{"formula": "dangling bond on a Si atom bonded to three N, with S added, near the interface of SiO2 on Si3N4", "case": "at a depth of 6.8 Å in amorphous Si3N4 from interface 1", "xc": "HISS", "remark": "one site in one model; the site was built around H, so may be tight; a lower structure may be missing; the passivant also bonds to other atoms; not checked against measurements", "ΔEr of passivation with orthorhombic S8 as source (ΔEr < 0 exothermic), EF = midgap of a-Si3N4 [eV]": 0.62, "passivation reaction energy using H2S as the source and giving off H2 (negative for exothermic), with EF at mid-gap of amorphous Si3N4 [eV]": 1.12}
{"formula": "V_O–S complex near the a-SiO2/a-InGaZnO4 interface", "case": "at a depth of 0.3 Å in amorphous SiO2 from interface 1", "xc": "r2SCAN", "remark": "one site in one model; a nearby site is lower; a lower state of another sort isn't counted; not checked against measurements", "ΔEr of passivation with orthorhombic S8 as source (ΔEr < 0 exothermic), EF = midgap of a-InGaZnO4 [eV]": 0.43, "passivation reaction energy using H2S as the source and giving off H2 (negative for exothermic), with EF at mid-gap of amorphous InGaZnO4 [eV]": 0.71}
{"formula": "Si dangling bond (backed by two O and one Si) with added S near the interface of SiO2 on Si(001) (model 2)", "case": "at a depth of 0.9 Å in amorphous SiO2 from interface 1", "xc": "HISS", "remark": "one site in one model; the defect moves or rebonds away from this site; the site was built around H, so may be tight; a lower structure may be missing; the passivant also bonds to other atoms; includes a wider rearrangement of the stack; not checked against measurements", "passivation reaction energy (negative if exothermic) exchanging atoms with orthorhombic S8 (Fermi level at mid-gap of Si) [eV]": 0.02, "energy of passivation by H2S with release of H2 (exothermic if negative), Fermi level at mid-gap of silicon [eV]": 0.52}